Calculated properties

Within r2SCAN, the (100) surface plane of YPt$_{2}$Cu (space group I4/mmm) (film 4.1 angstroms in thickness) is found to have an avg. NN distance r$_{NN}$ of 2.730 angstrom, a slab thickness between the outermost nuclei of 2.576 angstrom and a shortest interatomic distance of 2.693 angstrom.
B-Ta$_{2}$O$_{5}$ was studied in HSE06, where its shortest interatomic distance equals 1.834 angstrom.
Within PBEsol, the (101) surface plane of Pd$_{3}$Al (space group I4/mcm) (film 8.9 angstroms in thickness) is found to have a density of states within about 0.2 eV of the Fermi energy of 0.531 states/eV per atom.
The (100) surface of MgGaNO (space group Pca21) (14.0 Å film) was studied in HSE06, where its ionisation energy equals 5.67 eV.
In$_{2}$HfSiO$_{7}$ (space group Cm) was studied in PBEsol (remark: without LO-TO splitting), where its highest phonon wavenumber at q = 0 (without LO–TO splitting) equals 1011 cm^-1.
The (0001) surface plane of Pt$_{3}$Pd (space group P6$_{3}$/mmc) (film 9.3 angstroms in thickness) was studied in LDA, where its work function Φ equals 5.96 eV.
Pd$_{6}$Au$_{5}$Ag (space group P2/m) was studied in PET-MAD-S 1.6 (machine-learned potential), where its bulk elastic modulus equals 138 GPa.
Within SCAN+rVV10, Mg2SbAsSe6 (space group R3) (remark: doubtful: it includes the strain energy of another functional's geometry) is found to have a ΔH$_{f}$ of -0.57 eV atom⁻¹.
The (110) surface plane of Fe$_{6}$Co (space group I4/mmm) (film 5.9 angstroms in thickness) was studied in PBEsol+DMFT, where its largest persistent d-electron local moment in the paramagnet equals 2.502 μB and its largest instantaneous d-electron local moment equals 2.734 μB.
The point defect Sn$_{\mathrm{Ga}}$ in Zr$_{3}$Ru$_{4}$Ga (space group R$\bar{3}$m) (1 out of 4) was studied in r²SCAN-L, where its density of states within about 0.4 eV of the Fermi energy equals 0.374 states/eV per atom.
The neutral Cu_i defect in CsIrS2 (space group P6_3/mmc) (32-atom supercell, referenced to the pure elements) was studied in r²SCAN+D3(BJ) (remark: doubtful), where its defect formation energy equals 3.42 eV.
The point defect K$_{\mathrm{Sr}}$ in Sr$_{2}$Ca$_{3}$LaTe$_{6}$ (space group C2/m) (1 out of 6) was studied in PBEsol, where its density of states within about 0.4 eV of the Fermi energy equals 0.210 states/eV per atom.
Within HSE06, CsRb3Cd2Pb2 (space group Pm) is found to have an average volume per atom of 45.4 Å3/atom.
Within rVV10, Cu substituting for Au in Ca2Pd3AuSi4 (space group P-4m2) (1 in 4) (remark: doubtful: it includes the strain energy of another functional's geometry) is found to have a ΔE$_{sub}$ of 0.14 eV.
Within r2SCAN, Co$_{2}$Sb$_{2}$TeS (space group P2$_{1}$) is found to have a calculated energy band gap of 0.00 eV.
The point defect Pt$_{\mathrm{Hf}}$[0] in Hf$_{2}$Pt$_{9}$Bi (space group P4/mmm) (simulation box of 24 atoms) was studied in r2SCAN, where its mean radial shift ⟨Δr⟩ of the defect's first neighbours (negative if inward) equals 0.008 angstrom and its maximum host-atom displacement equals 0.224 angstrom.
A neutral Ir vacancy in UIrGa5 (space group P4/mmm) (28-atom cell, from the pure elements) was studied in LDA (remark: doubtful: the cells may be in different spin or electronic states, so their differences needn't come from the stated change), where its defect formation energy equals 2.85 eV.
The (100) surface plane of PrTiGe (space group P4/nmm) (film 4.0 angstroms in thickness) was studied in PBEsol, where its γ$_{surf}$ equals 1.45 J m-2.
Within r²SCAN+rVV10, the point defect V$_{\mathrm{Si}}$[0] (site 2 of 2) in a sheet of SiAs$_{2}$ (simulation box of 48 atoms) is found to have an ionisation energy of 5.56 eV.
The point defect V$_{\mathrm{Ni}}$[0] in CaNiSi$_{3}$ (space group I4mm) (25-atom supercell, referenced to the pure elements) was studied in r²SCAN+rVV10, where its defect formation energy equals 2.63 eV.
A (110) film of TiAg2Al (about 8 Å thick, with W for the outermost Ti) was studied in HSE06, where its calculated energy band gap equals 0.00 eV.
Rb$_{5}$CuBi$_{2}$ (space group R$\bar{3}$m) was studied in PET-OMat-S+D3(BJ) (machine-learned potential), where its average volume per atom equals 40.7 Å3/atom.
Within HSE06, the point defect As$_{\mathrm{Ge}}$ in Hf$_{2}$Ti$_{2}$GeSi$_{7}$ (space group C2) (1 out of 4) is found to have a ΔE$_{sub}$ of -0.49 eV.
The point defect Br$_{\mathrm{O}}$ (site 1 of 4) in β-Ba$_{2}$TiO$_{4}$ (1 out of 16) was studied in HSE06, where its calculated largest energy gap near the Fermi level equals 3.134 eV, its calculated electronic gap between occupied and empty levels equals 2.140 eV, its total magnetization of the cell equals 1 μB and its largest atomic spin magnetic moment equals 0.469 μB.
The point defect V$_{\mathrm{Sr}}$[0] in SrS$_{2}$ (space group C2/c) (simulation box of 24 atoms) was studied in r2SCAN, where its mean radial shift ⟨Δr⟩ of the defect's first neighbours (negative if inward) equals 0.021 angstrom and its maximum host-atom displacement equals 0.132 angstrom.
The point defect Re$_{\mathrm{Zn}}$ in ilmenite-type ZnSnO$_{3}$ (1 out of 8) was studied in BEEF-vdW, where its total magnetization of the cell equals 3 μB.
The (110) surface plane of MgIr$_{2}$In (space group Fm$\bar{3}$m) (film 6.7 angstroms in thickness) was studied in HSE06 (remark: doubtful: it includes the strain energy of another functional's geometry), where its γ$_{surf}$ equals 1.87 J m-2.
The point defect W$_{\mathrm{V}}$ in VRh$_{3}$ (space group Pm$\bar{3}$m) (1 out of 8) was studied in LDA, where its density of states within about 0.4 eV of the Fermi energy equals 0.763 states/eV per atom.
B11 TiAg (space group P4/nmm) was studied in AM05, where its density of states within about 0.4 eV of the Fermi energy equals 0.581 states/eV per atom.
The point defect Ag$_{\mathrm{Mg}}$ (site 2 of 5) in Mg$_{15}$Sb (space group P$\bar{6}$m2) (1 out of 45) was studied in LAK (remark: doubtful: it includes the strain energy of another functional's geometry), where its ΔE$_{sub}$ equals -0.21 eV.
The (100) surface plane of BaFeRhAs$_{2}$ (space group I$\bar{4}$m2) (film 4.0 angstroms in thickness) was studied in HSE06, where its largest atomic spin magnetic moment equals 3.193 μB.
Within PET-OMat-S (machine-learned potential), Ag substituting for Au in CsRb2Au3As2 (space group R-3m) (1 in 12) is found to have a ΔE$_{sub}$ of 0.38 eV.